DFT results

initial complex of Si(OCH3)4 with Al(CH3)3 on the gas-phase ligand-exchange pathway to Si(CH3)(OCH3)3 + Al(CH3O)(CH3)2, multiplicity: singlet by PBE0-D3(BJ)//ωB97X-D3(BJ) (remark: not checked against measurements) => enthalpy at 298 K relative to the separated reactants -73.7 kJ/mol
amorphous In-Ga-Zn oxide (In:Ga:Zn = 1:3:6), O atom (bonded to 4 Zn; 3.67 Å from the defect) at an O vacancy holding one H (charge +1; as H on metal; the missing O was bonded to 1 Ga and 3 Zn; nearest metals Zn at 1.8 Å, Zn at 1.9 Å, Zn at 2.3 Å, Ga at 2.8 Å and Zn at 3.3 Å) by r2SCAN meta-GGA (remark: such values missed their lab check; a learned potential made the glass) => quadrupole coupling C_Q of ¹⁷O 2.61 MHz, field-gradient asymmetry η 0.60
InGaZnO4 (amorphous), O atom (neighbours Ga at 1.86 Å (which has 4 O), Zn at 2.03 Å (5 O), Zn at 2.05 Å (4 O), In at 2.21 Å (5 O); 2.35 Å from the defect) at interstitial H (charge -1; as H on metal; nearest metals Zn at 1.7 Å, In at 1.8 Å, Zn at 2.8 Å, In at 2.8 Å and Ga at 2.9 Å) by LAK on r²SCAN geometries (remark: such values missed their lab check; a learned potential made the glass; usually not the lowest form at this charge; the sign means little, as η is near 1) => quadrupole coupling C_Q of ¹⁷O 1.15 MHz, field-gradient asymmetry η 0.83
diamond cubic Si (space group Fd-3m), interstitial Ti, charge +2, spin 1, about C3v symmetry, nucleus: Si with 4 Si at 2.35 to 2.36 Å, 5.95 Å from the atom with the most spin, mean of 3 alike by PBEsol on HSE06 geometries (remark: the isotropic part lacks core polarization) => isotropic ²⁹Si hyperfine coupling a -5.72 MHz, axial ²⁹Si hyperfine coupling b (A∥ = a + 2b) -0.32 MHz
elementary step CH3C(CH)O* + * → CH2C(CH)O* + H* on NiSi2(111) with Si termination by rev-vdW-DF2 (remark: not checked against measurements) => reaction energy (each species adsorbed separately) 0.55 eV
gaseous HfCp(NH2), name: amido(cyclopentadienyl)hafnium by ωB97M-V//ωB97X-D3(BJ) => Hf 5d share of the extra electron's orbital in the relaxed anion 77 %, C 2p share of the extra electron's orbital in the relaxed anion 13 %, Hf 6s share of the extra electron's orbital in the relaxed anion 5 %, share of the extra electron's orbital in the relaxed anion that lies outside the free atoms' occupied shells 4 %, root-mean-square radius of the extra electron's orbital in the relaxed anion 1.9 Å
amorphous In2O3, O atom (bonded to 4 In; 3.46 Å from the defect) at interstitial H (charge +1; as a hydroxyl; nearest metals In at 2.6 Å, In at 2.6 Å, In at 2.7 Å, In at 3.1 Å and In at 3.3 Å) by HSE06 on r²SCAN geometries (remark: such values missed their lab check; a learned potential made the glass; the sign means little, as η is near 1) => quadrupole coupling C_Q of ¹⁷O 1.94 MHz
transition state of the gas-phase reaction Si(CH3)2(N(CH3)2)2 + cyclo[CH2SiH2CH2SiH2] → Si(CH3)2(N(CH3)2)(CH2SiH2CH2SiH2N(CH3)2), singlet path; second reactant: a molecular model of a carbosilane ring of two Si; surface modeled: a low-k organosilicate by ωB97X-D3(BJ) => Si-N distance (breaking bond) 1.94 Å, Si-N Mayer bond order (breaking bond) 0.65, Si-C distance (breaking bond) 2.61 Å, Si-C Mayer bond order (breaking bond) 0.26, Si-C distance (forming bond) 2.52 Å, Si-C Mayer bond order (forming bond) 0.42
chlorine-passivated silicon (001) 2×1 surface with one buried Ge atom just under the reaction site, reaction H(g) + Cl* → HCl(g) (abstraction by a radical) at a surface Si atom, surface cell area 2.36 nm² by r²SCAN+rVV10 => zero-point correction to the activation barrier (from the adsorbed state) 0.00 eV, zero-point correction to the transition-state energy (relative to the separated reactants) 0.02 eV, zero-point correction to the adsorption energy before reaction 0.02 eV, zero-point correction to the reaction energy (from the separated reactants to the separated products) 0.14 eV
ionizing electron–TiF(OH)2 collision producing TiF(OH) + OH⁺ + 2e in the gas phase by PBE0-D3(BJ)//ωB97X-D3(BJ) (remark: not checked against measurements) => thermochemical threshold energy at 0 K 17.97 eV
elementary step (CH3)3CN* + * → CH3C(CH2)(CH3)N* + H* on Mo5Si3(110) with Si termination by r²SCAN+rVV10//rev-vdW-DF2 (remark: the same calculation in rev-vdW-DF2 missed its lab check; the barrier may be too low, as DFT didn't follow the whole path) => activation barrier from the adsorbed reactant 1.71 eV
rutile GeO2 (space group P42/mnm, tetragonal), Ni_{Ge}, charge-state-specific ground-state geometry by HSE06 hybrid DFT (remark: the supercell may bias an open shell's anisotropy; not checked against measurements) => transition level above the valence band top at a hydrostatic volume change of -1.5% (-1/-2) 2.349 eV, transition level above the valence band top at a hydrostatic volume change of +1.5% (-1/-2) 2.150 eV, transition level above the valence band top at -2% biaxial strain in the (001) plane (-1/-2) 2.341 eV, transition level above the valence band top at +2% biaxial strain in the (001) plane (-1/-2) 2.181 eV, transition level above the valence band top at -1% strain under uniaxial stress along [100] (-1/-2) 2.266 eV, transition level above the valence band top at +1% strain under uniaxial stress along [100] (-1/-2) 2.243 eV
amorphous Al2O3 with 7.2 OH per nm², reaction MoCl5 → MoCl4* + Cl* at a full inhibitor layer of butylsilane (bound by SiH3(nBu) + H* → SiC4H11* + H2; 2.7 per nm²), 1.11 nm² cell by r²SCAN+rVV10 (remark: not checked against measurements; one patch of a glass that a learned potential made; the slab has a lower form) => reaction energy (from the separated reactants to the adsorbed products) -0.65 eV
reaction HF* → F* + H* on Si-terminated tetragonal MoSi2(112) precovered with 14.5 F per nm², 1.24 nm² surface supercell by harmonic transition-state theory on r²SCAN+rVV10//rev-vdW-DF2 (remark: the same calculation in rev-vdW-DF2 missed its lab check on clean surfaces' barriers; the layer has a lower arrangement that the search missed; the surface itself rearranges; the layer rearranges into a higher form than its reference, and a lower one may exist; may include a further rebuilding of the surface) => log10 of the reaction probability per collision from the gas (300 °C, if the layer doesn't block it) -6.8
a-In–Ga–Zn–O with cation ratio In:Ga:Zn = 4:2:3, O atom (bonded to 3 In and 1 Zn at 1.96 to 2.21 Å), undefected host, quenched structure no. 1 by r²SCAN with semicore states (remark: such values missed their lab check; a learned potential made the glass) => quadrupole coupling C_Q of ¹⁷O 2.46 MHz
p(2×2)-O/Ir(111) (0.25 ML, fcc hollow), Cl atom (bonded to Ir of the surface) of adsorbed atomic Cl, surface coverage 0.98 nm⁻² by r²SCAN on r²SCAN+rVV10 geometries => Bader charge of Cl (ground state) -0.38 e, Bader charge of Cl (with the core hole, counting its charge) 0.07 e, adsorbate's gain of Bader electrons with the core hole (which overstates the charge transfer) 0.56
amorphous In-Ga oxide (In:Ga = 2:1), Ga atom (bonded to 6 O; 3.63 Å from the defect) at an O vacancy holding one H (charge +1; as H on metal; the missing O was bonded to 2 In and 1 Ga; nearest metals In at 2.0 Å, In at 2.1 Å, Ga at 2.8 Å, In at 3.1 Å and Ga at 3.2 Å) by r2SCAN meta-GGA (remark: such values missed their lab check; a learned potential made the glass; includes a lasting rearrangement of the glass) => quadrupole coupling C_Q of ⁷¹Ga 24.0 MHz, field-gradient asymmetry η 0.64
rock salt MgO, Ar_{i}, under the most favourable growth conditions for the dopant, Δμ_Ar = 0 eV relative to the elemental phase by r²SCAN with HSE06 band edges (remark: a lower state may be missing; not checked against measurements) => formation energy with Fermi level at valence band top (charge +1) 9.78 eV, formation energy with Fermi level at valence band top (charge 0) 12.57 eV, formation energy with Fermi level in mid gap 12.57 eV
dissociation of adsorbed H2 to 2 adsorbed H atoms on the Si termination of IrSi(011) (cell with b < a < c) by rev-vdW-DF2 (remark: the saddle is mainly another motion than the bond's breaking) => H-H distance in the transition state (breaking bond) 0.79 Å, magnitude of the transition state's imaginary frequency (rigid slab) 466 cm-1, net Bader charge on the adsorbate in the transition state 0.01 e, zero-point correction to the forward barrier 0.01 eV
fluorinated (010) face of β-phase Ga2O3 in a rearranged configuration with both terminal and bridging F atoms, after adsorbing 5.8 molecules of HF per square nanometer, removal of one surface atom as GaF3(g), surface unit cell of 1.37 nm² by HSE06//r²SCAN+rVV10 (remark: not checked against measurements; a rebuilt layer, which a real surface needn't reach; an upper bound) => removal energy (at the easiest site found, with any ligands taken from the surface) 2.40 eV
a-Si3N4 slab terminated by NH2 (4.3 nm⁻²) and NH (4.3 nm⁻²), reaction [C2H3O2]* + Mo(PhEt)2 → [C2H3O2]Mo(PhEt)* + PhEt (Mo(PhEt)2 = bis(ethylbenzene)molybdenum) at a full inhibitor layer of acetic acid (bound by AcOH + NH2* → C2H3O2* + NH3; 4.3 per nm²), less one molecule per cell,, 1.16 nm² periodic slab, gas held at 10 Pa by transition-state theory on HSE06-D3(BJ)//r²SCAN+rVV10 (remark: not checked against measurements; from a constrained structure, not a true saddle; its edge-sharing tetrahedra may be unusually reactive; one patch of a glass that a learned potential made; the constraint may raise the top; the slab has a lower form; with estimated vibrations) => log10 of the net rate per site in s⁻¹, ignoring competing reactions (150 °C) -16.1, log10 of the net rate per site in s⁻¹, ignoring competing reactions (250 °C) -13.6, log10 of the net rate per site in s⁻¹, ignoring competing reactions (350 °C) -11.9
process LuBr(g) + e⁻ → Lu⁺(g) + Br(g) + 2e⁻ by CCSD(T)//ωB97X-D3(BJ) (remark: not checked against measurements; includes a large, rough spin-orbit shift) => thermochemical threshold energy at 0 K 10.14 eV
reactant complex for gas-phase abstraction from TaBr5 by CH3 to give TaBr4 and CH3Br, spin multiplicity 2 by PBE0-D3(BJ)//ωB97X-D3(BJ) (remark: not checked against measurements; strong spin-orbit coupling is left out) => enthalpy at 298 K relative to the separated reactants -24.6 kJ/mol
H⁻ production by DEA to gas-phase NiHBr with NiBr as the neutral fragment by PBE0-D3(BJ)//ωB97X-D3(BJ) (remark: not checked against measurements) => thermochemical threshold energy at 0 K 1.73 eV